Within r2SCAN meta-GGA, the (010) surface of LaYB2O6 [P-1] is found to have an IP of 5.31 eV. A neutral magnesium monovacancy (V$_\text{Mg}$) in Mg$_{3}$Se$_{2}$S [C2] (in the magnesium-rich limit) was studied in r2SCAN+rVV10, where its ΔE$_{f}$ equals 5.81 eV. N$_{3}$H$_{12}$RbSn$_{4}$Cl$_{12}$ [P1] was studied in r2SCAN+rVV10, where its net magnetization equals 0.00 Bohr magnetons per atom. Pt$_{2}$Nb [Immm] was studied in r2SCAN+rVV10, where its bulk modulus K equals 274 GPa. The (001) surface of Ti2W3SbAs9 [C2/m] was studied in the study of adsorption in BEEF-vdW (on RPBE's structures), where its σ$_{BEEF}$-vdW(ΔE$_{ads}$(H)) equals 0.07 eV, its BEEF-vdW ensemble standard deviation of the CO adsorption energy equals 0.15 eV and its Bayesian error estimate (BEEF-vdW) for the difference in hydrogen and CO adsorption energies equals 0.09 eV. InNiPr [P$\bar{6}$2m] was studied in r2SCAN meta-GGA, where its cell volume per atom equals 21.8 A^3/atom. W3MoN6 [P63/mcm] was studied in GGA-PBEsol, where its net magnetization equals 0.00 Bohr magnetons per atom. Within r2SCAN+rVV10, ThY$_{2}$O$_{4}$ClF [P$\bar{3}$m1] is found to have a formation energy from the elements of -3.94 eV atom⁻¹. Within r2SCAN+rVV10, AlGa$_{2}$Ge$_{3}$As$_{3}$O$_{18}$ [P312] is found to have a formation energy from the elements of -1.84 eV atom⁻¹. CaAg3F6 [Cmmm] was studied in r2SCAN meta-GGA (remark: without LO-TO splitting), where its highest phonon wavenumber at q = 0 (without LO–TO splitting) equals 428 1/cm. The (001) surface of Cr3Ru2InGe [P4/nmm] was studied in r2SCAN meta-GGA, where its work function Φ equals 4.72 eV. Within r2SCAN meta-GGA, Ga$_{3}$CdY$_{2}$Ge(111) surface [Cmcm] is found to have a work function Φ of 4.03 eV. CaCo3As8O16 [P-4b2] was studied in r2SCAN+U, where its formation energy from the elements equals -1.50 eV atom⁻¹. Within r2SCAN+rVV10, CuAu-ordered silver indium diselenide [P$\bar{4}$m2] is found to have a net magnetization of 0.00 Bohr magnetons per atom. Within HSE06 hybrid DFT, CuTmO$_{2}$ [P6$_{3}$/mmc] (remark: 4f levels left out) is found to have a calculated direct band gap of 4.07 eV. BeLa$_{2}$O$_{4}$ [Pnma] was studied in HSE06 hybrid DFT, where its cell volume per atom equals 15.2 A^3/atom.